{"formula": "alpha-Al2O3", "sg": "R-3c", "case": "Bi on Al's site, charge +1, spin 1/2, about C3 symmetry, nucleus: Al with 6 O at 1.84 to 2.01 Å, 2.93 Å from the atom with the most spin", "xc": "DD-PBE0 on HSE06 geometries", "remark": "the isotropic part lacks core polarization", "a_iso(²⁷Al) [MHz]": -3.27, "²⁷Al anisotropic hyperfine constant b (A∥ = a + 2b) [MHz]": 0.32}
{"formula": "2H-AlN", "case": "(Hf_Al + Sc_Al) complex, charge -1, spin 1, about Cs symmetry, nucleus: Al with 4 N at 1.87 to 1.92 Å, 4.63 Å from the atom with the most spin", "xc": "DD-PBE0 on HSE06 geometries", "remark": "the isotropic part lacks core polarization", "a_iso(²⁷Al) [MHz]": 6.45, "²⁷Al anisotropic hyperfine constant b (A∥ = a + 2b) [MHz]": 0.37}